formula, symmetry, system, method, remark, result
layered hexagonal (held flat) GaN with Ca on 8.33% of the cation sites and Zr on 8.33% of the cation sites, -, "clamped to the wurtzite phase's (0001) plane at -2% biaxial strain, one quasi-random Ga40Ca4Zr4N48 cell", r2SCAN+rVV10, not checked against measurements, cell parameter a 3.201 Å; c lattice parameter 5.454 Å
Ru(Me-amd)2(CO)2 adsorbed on Ru(0001), -, "Me-amd: N,N'-dimethylacetamidinate", rev-vdW-DF2, this method missed its lab check on binding energies, "adsorption Gibbs free energy ΔG_ads(T, p) at T = 200 °C and p = 10 Pa, harmonic approximation -2.72 eV; adsorption Gibbs free energy ΔG_ads(T, p) at T = 300 °C and p = 10 Pa, harmonic approximation -2.29 eV; adsorption Gibbs free energy ΔG_ads(T, p) at T = 400 °C and p = 10 Pa, harmonic approximation -1.87 eV"
nickel monosilicide, "Pnma, orthorhombic", P at a vacancy trap on the Ni sublattice, PBEsol on rescaled r2SCAN geometries, "not checked against measurements; the lowest interstitial has a host atom off its site, which may take a high barrier to reach; in the undisturbed crystal it would dissolve less, bind to vacancies much more strongly and perhaps move faster", log10 of the vacancy-to-host-atom ratio at which half of the phosphorus is trapped at 100 °C -27.0; log10 of the vacancy-to-host-atom ratio at which half of the phosphorus is trapped at 400 °C -15.0; log10 of the vacancy-to-host-atom ratio at which half of the phosphorus is trapped at 800 °C -9.5
3C-SiC, F-43m, "Ga on Si's site, 3C polytype, charge 0, spin 1/2, about C3v symmetry, nucleus: Si with 4 C at 1.87 to 1.89 Å, 4.9 Å from the atom with the most spin, mean of 3 alike", PBEsol on HSE06 geometries, -, Voronoi spin population of the atom 0.007 electrons
"bare Si(111), with adatoms and rest atoms (2×2)", -, "surface Si atom (bonded to 2 Si, and to O of the adsorbate; 0.3 Å above the adsorbate-free surface's top heavy atom) beside intact adsorbed acetic acid, coverage 0.65 per nm²", r2SCAN ΔSCF on r2SCAN+rVV10 geometries, "the real surface's full reconstruction is left out; at best metastable, as a reacted form is lower; a bond of the surface opens", "Si 2p3/2 BE (vs. E_vac of the adsorbate-free surface, one-point calibration to experiment) 104.65 eV; Si 2p3/2 BE shift from the substrate signal 0.58 eV; Si 2p3/2 BE shift from the substrate line (initial-state part only) 0.85 eV; Si 2p3/2 XPS shift due to final-state effects, measured from the substrate's own peak -0.27 eV"
copper, "Fm-3m, cubic", "type-B ledge (close-packed, with a triangular microfacet as its riser) on the (111)-oriented surface, not reconstructed, height of one monolayer", PBEsol, not checked against measurements; fitted to a few narrow terraces, inverse-square step repulsion constant A (A/w² contribution to the step energy per length at separation w) 187 meV Å
zircon-type hafnium silicate, -, "aluminum–aluminum complex (AlSi–AlSi), charge 0, C1 symmetry, atom: the defect's Al, with 4 O as neighbours", r2SCAN, -, "ωE (stiffest axis, all other atoms clamped) 699 1/cm; Einstein wavenumber along the intermediate principal axis (all other atoms fixed) 546 1/cm; lowest vibrational wavenumber from the single-atom partial Hessian (all other atoms frozen) 411 1/cm"
rhodium, "Fm-3m, cubic", "cleavage fracture on a (111) plane decorated with Ir_Rh substitutional defects, 1 Ir per 4 primitive in-plane unit cells (planar density 4.0 × 10¹⁴ cm⁻²), electrically neutral cell, fracture plane between layers initially 2.19 Å apart", r2SCAN+rVV10 on r2SCAN geometries, not checked against measurements, "change in the work of rigid separation from the pure host value, per iridium atom 0.17 eV; peak cohesive stress in unrelaxed cleavage, approximated by the stress at r2SCAN's peak-stress opening 38.5 GPa; peak traction change Δσ_max/σ_max,0 relative to the pure crystal (estimated at the r²SCAN peak opening) 3.7 %"
theta-alumina, "C2/m, monoclinic", "nitrogen replacing oxygen (NO), O site with Al coordination number 4 and average bond distance 1.93 Å, supercell moment 1 μB for charge 0, 0 μB for charge -1, metastable atomic arrangement for charge 0", r2SCAN, "such barriers missed their lab check, and real ones can be far lower", "classical electron-capture energy barrier from the crossing of the configuration-coordinate curves, initial charge 0 1.24 eV"
the reaction cyclo[CCCH2CH2CCH(O)CH2CH2]* → cyclo[CCCH2CH2CH(O)CCH2CH]* + H* on Ir(100), -, -, r2SCAN+rVV10//rev-vdW-DF2, the same calculation in rev-vdW-DF2 missed its lab check, "ETS − EIS, with the adsorbed reactant as initial state 0.64 eV"
gaseous MoCl5(NH2), -, name: amidopentachloromolybdenum, binary-encounter-Bethe (BEB) theory on G0W0 levels//ωB97X-D3(BJ), not checked against measurements, total electron-impact ionization cross section at 12 eV 0.695 Å²; total electron-impact ionization cross section at 15 eV 4.11 Å²; total electron-impact ionization cross section at 20 eV 10.4 Å²; total electron-impact ionization cross section at 30 eV 18.3 Å²; total electron-impact ionization cross section at 50 eV 24.4 Å²; total electron-impact ionization cross section at 70 eV 25.4 Å²
"Y-doped ferroelectric orthorhombic HfO2 (Pca2_1) with 12.5% of the cations substituted, the dopants clustered on neighboring sites and charge-compensating vacancies on 3.12% of the O sites", -, "zero stress, Hf28Y4O62 supercell, homogeneous polarization switching via the tetragonal phase", r2SCAN, not checked against measurements, "energy barrier to polarisation reversal, ΔEb 37.1 meV per formula unit; E_reversed − E_initial (dopants fixed in place) 16.5 meV per formula unit"
reaction Al(dmap)(CH3)* → Al(dmap)* + CH3* on Al/Cu-terminated η2-CuAl(001) (axes b < c < a), -, dmap: 1-dimethylamino-2-propoxide, optB88-vdW//rev-vdW-DF2, "the same calculation in rev-vdW-DF2 missed its lab check; the barrier may be too low, as DFT didn't follow the whole path", "ETS − EIS, with the adsorbed reactant as initial state 0.91 eV"
amorphous In-Ga-Zn oxide (In:Ga:Zn = 5:1:6), -, "O atom (bonded to 2 In, 1 Ga and 2 Zn; to 1 In, 1 Ga and 2 Zn without the defect; 2.61 Å from the defect) at interstitial H (charge +1; as a hydroxyl; nearest metals Zn at 2.4 Å, Ga at 2.5 Å, In at 2.7 Å, In at 2.7 Å and In at 3.0 Å)", r2SCAN, such values missed their lab check; a learned potential made the glass; includes a lasting rearrangement of the glass, nuclear quadrupole coupling constant C_Q of ¹⁷O -2.26 MHz; ηQ 0.46
amorphous In-Ga-Zn-O (In:Ga:Zn = 4:1:1), -, "In atom (bonded to 6 O; 3.58 Å from the defect) at an O vacancy (charge +2; the missing O was bonded to 3 In and 1 Ga; nearest metals Ga at 2.3 Å, In at 2.6 Å, In at 2.6 Å, In at 2.6 Å and Zn at 2.7 Å)", r2SCAN, "such values missed their lab check, which had only other elements; a learned potential made the glass", ¹¹⁵In C_Q 221 MHz; ηQ 0.44
elementary step Hf(NH3)F3* → Hf(NH2)F3* + H* at the Hf/N-terminated (100) surface of HfN, -, -, harmonic transition-state theory on rev-vdW-DF2, "this method missed its lab check on barriers; the barrier may be too low, as DFT didn't follow the whole path", log10 of the forward rate coefficient in s⁻¹ at 200 °C 12.3; log10 of the forward rate coefficient in s⁻¹ at 300 °C 12.3; log10 of the forward rate coefficient in s⁻¹ at 400 °C 12.3; log10 of the reverse reaction rate per site in s⁻¹ at unit coverages and 300 °C -0.9
O vacancy near the interface of HfO2/SiO2 on Si(001) (model 2), -, "1.1 Å into the amorphous HfO2 from interface 3, the second interface of SiO2 with HfO2, at a site bonded to 2 Hf + 1 Si, Fermi level at the VBM of Si, against O2 molecules", r2SCAN, one site in one model; includes a wider rearrangement of the stack; not converged with the cell's size; a lower structure may be missing; not checked against measurements, defect formation energy in charge state +2 4.89 eV
interstitial F in non-crystalline Ga2O3, -, "Fermi energy at EC, chemical potential set by ½F2", DD-PBE0, a learned potential made the glass; not checked against measurements, standard deviation of the defect formation energy across sites (q = -1) 0.28 eV
(0001)-oriented wurtzite Al0.67Sc0.33N between short-circuited titanium-terminated TiN(111) electrodes, -, "8 cation planes thick, ordered alloy with zigzag chains of the rarer cation, rock-salt TiN strained to fit the film, abrupt single-domain model, with W in place of the metal of the electrode's first plane at its top interface, at the bottom electrode", r2SCAN+rVV10, this method missed its lab check; the electrode is strained by up to 5.6%; an electrode reconstructed; includes any change in the interface's bonding, switching-induced shift of the electron injection barrier (P away from minus toward the electrode) -1.03 eV; λ_eff -0.040 Å
gaseous GaClBr, -, name: bromochlorogallium, binary-encounter-Bethe (BEB) theory on G0W0 levels//ωB97X-D3(BJ), not checked against measurements, total electron-impact ionization cross section at 10 eV 0.0824 Å²; total electron-impact ionization cross section at 12 eV 0.488 Å²; total electron-impact ionization cross section at 15 eV 2.27 Å²; total electron-impact ionization cross section at 20 eV 5.02 Å²; total electron-impact ionization cross section at 30 eV 8.21 Å²; total electron-impact ionization cross section at 50 eV 10.4 Å²
cubic Y2O3, Ia-3, "Sb on Y's site, on the Y site with 6 O neighbours at a mean 2.28 Å, net spin 1 μB at charge -1 and 0 μB at charge -2", DD-r2SCAN, one charge is never the lowest (negative U); the host also self-traps holes; such values missed their lab check, "vertical transition energy for radiative hole capture, initial charge state -2 3.86 eV; Franck-Condon photoionization energy for hole release from charge -1 6.15 eV"
"Mo adatom on monolayer WS2, biaxial tensile strain ε = 1.5%, single-adatom limit", -, -, r2SCAN+rVV10, "this method missed its lab check on barriers; the adatom is metastable, as it's lower once it enters or rearranges the surface; functionals disagree on its spin", "Ed (hopping, easiest direction) 0.097 eV"
amorphous InGaZnO4 of low density (4.75 g/cm³), -, "O atom (bonded to 1 In, 1 Ga and 2 Zn; 3.44 Å from the defect) at an O vacancy with one H 4.3 Å away (charge +1; as H on metal; the missing O was bonded to 2 In and 1 Ga; the metals nearest to the vacant site are Ga at 1.9 Å, In at 2.4 Å, In at 2.9 Å, Zn at 3.3 Å and Zn at 4.0 Å)", LAK on r2SCAN geometries, such values missed their lab check; a learned potential made the glass, nuclear quadrupole coupling constant C_Q of ¹⁷O -1.66 MHz
amorphous In-Ga-Zn-O (In:Ga:Zn = 4:2:3), -, "H atom (neighbours In at 1.80 Å (which has 4 O), Zn at 1.85 Å (3 O); nearest O at 2.80 and 2.81 Å) at an O vacancy holding one H (charge 0; as H on metal; the missing O was bonded to 2 In and 1 Zn; nearest metals Zn at 1.8 Å, In at 1.8 Å, In at 3.3 Å, Ga at 3.5 Å and In at 3.5 Å)", LAK on r2SCAN geometries, not checked against measurements; a learned potential made the glass; it may ionize in a larger cell; this form is never the stable one in HSE06, ¹H a_iso 18.4 MHz; ¹H hyperfine coupling tensor principal component (smallest in magnitude) 17.5 MHz; intermediate-magnitude principal value of the ¹H hyperfine tensor 17.9 MHz; principal value of A(¹H) with the largest magnitude 19.7 MHz